## monoclinic gallia, Na substituting for Ga (Na_Ga), Ga sublattice position coordinated by 6 O atoms, mean separation 2.00 Å, total spin magnetization 0 μB (charge state 0), 1 μB (charge state -1)
r²SCAN results
remark: the spin is unsure; this method missed its lab check
(−/0) level relative to the valence band maximum: 0.17 eV
(−/0) level's depth below the conduction band minimum: 2.85 eV

## ZrO2 (P21/c), baddeleyite structure, axes a < b < c, β = 99°, in shear on (011) along [100], other stresses relaxed
RPBE results
Cauchy shear stress at 1.4% shear strain: 1.17 GPa
Cauchy shear stress at 3.5% shear strain: 2.81 GPa
Cauchy shear stress at 7% shear strain: 5.08 GPa
Cauchy shear stress at 8.8% shear strain: 5.70 GPa
Cauchy shear stress at 9.3% shear strain: 5.75 GPa
Cauchy shear stress at 10.5% shear strain: 5.55 GPa

## (OH + H)/Ge(100)-(2×1) (one pair per dimer, all OH on one side of the row), F atom (bonded to Ge of the surface; F-surface Ge 1.74 Å) of reacted ClF3 (split into ClF (with no bond to the surface) and 2 × F (on Ge)), coverage 0.78 × 10¹⁴ cm⁻²
r2SCAN ΔSCF on r2SCAN+rVV10 geometries results
remark: not checked against measurements; other products may be lower
F 1s CLS relative to gas-phase ClF3 (F bonded to Cl, averaged over 3 atoms): -4.33 eV
ΔBE_i(F 1s) vs. gas-phase ClF3 (F bonded to Cl), mean over 3 such atoms: -2.48 eV
screening contribution to the F 1s CLS with respect to F bonded to Cl in ClF3(g), averaged over 3 such reference atoms: -1.85 eV

## 3-atom cobalt cluster adsorbed on the (2×1)-reconstructed Si(100) surface passivated by one OH and one H per dimer, with all OH aligned on one side of the row, most stable structure found, including reactions with the surface
r2SCAN+rVV10 results
remark: may include a change of the surface itself; an atom lies within the surface; the lowest form lies wholly beneath the top layer; it reacts with the surface, and a lower structure may well be missing
smallest Co-Co separation within the cluster: 2.40 Å
closest contact with a surface Si atom: 2.27 Å
cluster net charge from Bader analysis: -0.48 e
Hirshfeld-partitioned net spin moment on the supported cluster: 2.9 μB
energy to detach the cluster from the support with its shape held frozen (positive if bound): 7.97 eV

## SiO2 on the polar faces of 4H-SiC, added As atom (bonded to 3 O at 1.75 to 1.83 Å; 4.7 Å into the amorphous SiO2 from the interface at the Si face (0001) of 4H-SiC) at a Si dangling bond (backed by three O) with As in place of the Si (charge 0; 4.7 Å into the amorphous SiO2 from the interface at the Si face (0001) of 4H-SiC) in a stack
HSE results
remark: one small model of the interface
q_IAO(As) in the ground state: 1.33 e

## α-cristobalite SiO2(101) with 4.9 single silanols per nm², reaction O-SiHCl2* + H2O → O-SiHCl(OH)* + HCl (co-reactant's ligand exchange; following O-H* + SiHCl3 → O-SiHCl2* + HCl; the grafted Si is bonded to one O of the surface), 1.63 nm² cell
transition-state theory on ωB97M-V//r2SCAN+rVV10 with a CCSD(T) cluster correction results
remark: r2SCAN+rVV10 missed its lab check on barriers
log10 of the gas-surface reaction rate in s⁻¹ per free site at a reactant gas pressure of 1 Torr and 100 °C: 1.8
log10 of the gas-surface reaction rate in s⁻¹ per free site at a reactant gas pressure of 1 Torr and 200 °C: 1.8
log10 of the gas-surface reaction rate in s⁻¹ per free site at a reactant gas pressure of 1 Torr and 300 °C: 1.8
log10 of the gas-surface reaction rate in s⁻¹ per free site at a reactant gas pressure of 1 Torr and 400 °C: 1.8
log10(k/s⁻¹) from the adsorbed state at 100 °C: 5.7
log10(k/s⁻¹) from the adsorbed state at 200 °C: 7.1

## interstitially incorporated Ti in amorphous Ni55W45, atom relaxed after insertion at the largest voids, unweighted mean over sites
r²SCAN results
remark: not checked against measurements; a learned potential made the glass
heat of solution relative to bulk Ti: -0.58 eV
E_sol(TS) of the lowest-barrier hop, ref. bulk Ti: 2.01 eV

## wurtzite AlN (P63mc), Al on N's site, net spin 1 μB at charge -1 and 0 μB at charge -2
HSE results
remark: such energies were too low in their lab check
vertical emission energy for recombination of a conduction band electron with the defect in charge state -1: 0.27 eV
vertical optical ionization energy, electron to the conduction band, initial charge state -2: 1.59 eV
vertical PL energy, valence band hole captured by the defect at q = -2: 4.00 eV
optical ionization energy (vertical) for hole detrapping from charge -1: 5.32 eV

## homogeneous gas-phase protolytic reaction between SiCl(CH3)2(OCH3) and CH3OH producing SiCl(CH3)(OCH3)2 and CH4
PW6B95-D3(BJ)//ωB97X-D3(BJ) results
remark: the same calculation in ωB97M-V missed its lab check on activation energies
Δ‡H at 298 K (singlet PES, referenced to separated reactants): 152.7 kJ/mol

## AlZr3 (#221), random distribution of aluminum vacancies, c = 5.8/100 per lattice site, or 23% relative to Al sites only
LDA on PBEsol geometries results
density of states at the Fermi level: 0.80 states/(eV atom)

## HO2⁻ cleavage of the Si–N bond in Si(NHSiH3)2(NH2)–NH2 (Si3N4 cluster model) in aqueous solution, without O–O bond scission, associative attack at 1 molar etchant, with 3 more water molecules included explicitly
LC-ωPBE-D3(BJ)/SMD//B3LYP-D4 results
remark: this method missed its lab check; ωB97M-V's Si-N barriers are far below those from measured etch rates
ΔG‡(25 °C, largest rise from reactants or any earlier minimum): 37.9 kJ/mol
log10 of the Eyring rate constant per bond (s⁻¹) at 25 °C and 1 M etchant: 6.2

## alpha-quartz germanium oxide (#152), Al substituting for Ge paired with Si substituting for Ge (Al_Ge–Si_Ge), charge state -1, C1 symmetry
HSE06 at r2SCAN's lattice results
mean separation of the defect's silicon atom from 4 neighbouring oxygen atoms: 1.622 Å
mean separation of the defect's aluminum atom from 4 neighbouring oxygen atoms: 1.745 Å

## amorphous indium gallium zinc oxide with an atomic ratio of In:Ga:Zn = 1:2:1, O atom (neighbours Ga at 1.85 Å (which has 4 O), Ga at 1.87 Å (4 O), Zn at 1.92 Å (3 O); 2.66 Å from the defect) at an O vacancy holding one H (charge +1; as H on metal; the missing O was bonded to 2 In, 1 Ga and 1 Zn; nearest metals Zn at 2.0 Å, In at 2.2 Å, In at 2.3 Å, Ga at 2.5 Å and In at 3.3 Å)
r2SCAN ΔSCF results
remark: not checked against measurements; a learned potential made the glass; without the cell's charged background, about 0.2 eV higher per unit of positive charge
oxygen 1s core-level binding energy minus its mean value in the film without defects: 0.36 eV

## platinum dialuminide (#225), random distribution of platinum vacancies, 5.8 defects per 100 lattice sites, i.e. 17% of the Pt sublattice, static lattice, directionally averaged
PBEsol + Kubo-Greenwood results
remark: spin-orbit coupling, which is left out, would probably raise it
residual resistivity ρ_0: 26.7 micro-ohm cm
specific residual resistivity of the defects ρ_0/c: 4.6 μΩ cm per % of sites

## 2H-WS2 (P63/mmc) with a substitutional F_S density of 7.7×10²⁰ cm⁻³ (2.08% of the S sublattice), no SOC, bulk layered, periodic neutral dopants at the undoped r2SCAN+rVV10 lattice constants, m site
r2SCAN on r2SCAN+rVV10 geometries results
remark: not checked against measurements; another form is close in energy, and other methods may prefer it; other states lie between the host-like edges
theoretical E_g(doped) − E_g(undoped), taken between host-like band edges: 0.000 eV

## niobium disilicide (#180), interstitial H paired with a missing Nb atom (H_i–V_Nb)
r2SCAN + defect scattering theory results
remark: not checked against measurements
direction-averaged residual resistivity per atomic percent in the dilute limit: 70.8 μΩ cm per at.%
dilute-limit defect resistivity per at.% for current along a: 88.5 μΩ cm per at.%
c-axis residual resistivity per atomic percent in the dilute limit: 35.4 μΩ cm per at.%

## amorphous indium gallium zinc oxide with an atomic ratio of In:Ga:Zn = 1:3:6, O atom (bonded to 4 Zn at 1.93 to 2.04 Å) (the higher in coupling of 2 such), quenched structure 6, no defects
HSE06 on r2SCAN geometries results
remark: such values missed their lab check; a learned potential made the glass
¹⁷O quadrupole coupling constant (C_Q): 2.08 MHz

## an In vacancy near the interface of Al2O3 on In-terminated InP(001), 3.5 Å into the InP from interface 1, the upper cation-terminated (001) face of InP against Al2O3, at a site bonded to 4 P
TASK results
remark: one site in one model; the defect moves or rebonds away from this site; includes a wider rearrangement of the stack; the same calculation in HSE06 missed its lab check
spacing of the (q/q−1) and (q+1/q) charge transition levels, U_eff = ε(q/q−1) − ε(q+1/q), at q = 0: -0.22 eV
spacing of the (q/q−1) and (q+1/q) charge transition levels, U_eff = ε(q/q−1) − ε(q+1/q), at q = -1: -0.07 eV

## β-Si3N4 (0001) with surface densities of 6.0 nm⁻² for NH2 and 6.0 nm⁻² for NH, N atom (in Cl5H5HfN3Si2; bonded to 2 H, Si and Hf; donating an H bond to Cl) of the adsorbed product of the step Hf-N-H* + Si2Cl6 → Hf-N-Si(SiCl3)Cl2* + HCl (earlier: HfCl4 binds at N-H and loses Cl as HCl, then NH3 replaces the grafted group's Cl with NH2, releasing HCl (three times); SiCl3 = trichlorosilyl), coverage 0.67 × 10¹⁴ cm⁻²
r2SCAN ΔSCF on r2SCAN+rVV10 geometries results
remark: its lab check passed, but had no case like this; the product may have lower forms
N 1s core-level binding energy (CLBE, from the surface's pre-adsorption vacuum level, aligned to one measured peak): 402.04 eV
N 1s chemical shift referenced to the substrate's own N 1s line: 1.62 eV
initial-state contribution to the N 1s core-level shift relative to the substrate peak: 0.89 eV
relaxation contribution to the N 1s chemical shift with respect to the substrate peak: 0.73 eV

## rhombohedral Bi2Se3 (R-3m), interstitial C
r2SCAN+rVV10 with HSE06 band edges results
remark: a lower state may be missing; a charge may not be stable; this method missed its lab check on levels
ZPL energy for hole capture by the +3 charge state: 0.41 eV
lattice reorganization energy λ (h⁺ capture, initial q = +3): 0.29 eV
average phonon energy for hole capture in charge state +3: 23 meV
lower bound on the Huang–Rhys factor S for hole capture in charge state +3: 12.6
classical barrier for nonradiative hole capture in charge state +3: 0.01 eV

## interstitial O at the coincidence interface of IrAl(110) with O-terminated α-quartz SiO2(0001), one solute atom per 1.27 nm², with SiO2 strained 1.4% and -0.6% to fit a 10:6 surface-cell match at 0° rotation
r²SCAN results
remark: not checked against measurements; an idealized interface, with no sites tried inside the SiO2; the partner has distorted; may depend strongly on the coverage; the host has moments that may be an artifact; the conductor would break within itself first; the fracture surfaces are metastable; the bare oxygen-rich face may have a lower form
free-surface segregation energy (interstitial, bulk IrAl reference, solute on the IrAl fracture face, negative = binding): -5.85 eV

## Al7InN8 (#8), Ce substituting for Al (Ce_Al), ordered alloy, Wyckoff position 2a, coordinated by 4 N at an average distance of 1.91 Å, chemical potentials referenced to the elemental phases
r2SCAN with HSE06 band edges results
remark: not converged with the cell's size; not checked against measurements
formation energy (E_F = E_g/2): 1.88 eV
ground-state defect charge for E_F − E_V = E_g/2: 1 e

## clean GaAs(110), strained by −3.0% in its plane, reaction AsH3(g) → AsH2* + H* (dissociative adsorption; AsH2 goes to the Ga atom and H to the As atom) at two bonded surface atoms (bare Ga and bare As), 1.27 nm² cell
rev-vdW-DF2//r2SCAN+rVV10 results
remark: r2SCAN+rVV10 missed its lab check on barriers
activation energy from the adsorbed state: 1.08 eV
saddle-point energy relative to the separated reactants: 0.60 eV
reverse activation energy: 0.61 eV

## BN (F-43m), Be on B's site next to interstitial H, charge -1, spin 1/2, about C3v symmetry, nucleus: N with 3 B at 1.51 to 1.54 Å and 1 Be at 1.68 Å, 1.84 Å from the atom with the most spin, mean of 3 alike
r2SCAN on HSE06 geometries results
remark: this charge is never the stable one
e²Qq/h (¹⁴N): -1.92 MHz
Voronoi spin population of the atom: 0.062 electrons